Calculations on a gain peak (mostly the O-H stretch of hydrogen-bonded OH bonded to Si; the lower in wavenumber of 2 such) in the infrared difference spectrum (after less before, reacting groups only, field normal to the surface, 20 cm-1 line width) of the step O-Hf(C5H5)(NMe2)2* → O-HfH(C5H5)(NMe2)* + MeN=CH2 (earlier: HfCp(NMe2)3 binds at O-H and loses NMe2 as HNMe2) on α-cristobalite SiO2(101) with a single-silanol density of 4.9 nm⁻² (1.6 nm² cell) with r²SCAN+rVV10 (remark: not checked against measurements; the product may have lower forms) yield an increase in infrared intensity per cell (equivalent single line of the same height) of 43 km/mol.

Calculations on a gain peak (mostly the O-H stretch of weakly hydrogen-bonded OH bonded to two Al) in the infrared difference spectrum (after less before, reacting groups only, field normal to the surface, 20 cm-1 line width) of the step O-MoCl4* + H2O → O-MoCl3(OH)* + HCl (earlier: MoCl5 binds at O-H and loses Cl as HCl) on hydroxylated α-Al2O3(0001) (15.3 bridging OH/nm²) (1.4 nm² cell) with r²SCAN+rVV10 (remark: not checked against measurements; the product may have lower forms) yield an increase in infrared intensity per cell (equivalent single line of the same height) of 64 km/mol.

With r²SCAN+rVV10, we obtain for a gain peak (mostly the antisymmetric N-H stretch of hydrogen-bonded NH2 bonded to Si) in the infrared difference spectrum (after less before, reacting groups only, field normal to the surface, 20 cm-1 line width) of the step N-H* + Si(nPr)(OMe)3 → N-Si(nPr)(OMe)2* + MeOH on β-Si3N4(0001) surface terminated with 6.0 NH2 and 6.0 NH per nm² (1.5 nm² cell) (remark: not checked against measurements; the product may have lower forms) an increase in infrared intensity per cell (equivalent single line of the same height) of 14 km/mol.

With r²SCAN+rVV10, we obtain for a gain peak (mostly the rock of CH3 bonded to O) in the infrared difference spectrum (after less before, reacting groups only, field normal to the surface, 20 cm-1 line width) of the step Si-H* + Si(nPr)(OMe)3 → Si-Si(nPr)(OMe)2* + MeOH on H–Si(100)(2×1) with one Si–H bond per dimer atom (1.2 nm² cell) (remark: not checked against measurements; the product may have lower forms) an increase in infrared intensity per cell (equivalent single line of the same height) of 1.5 km/mol.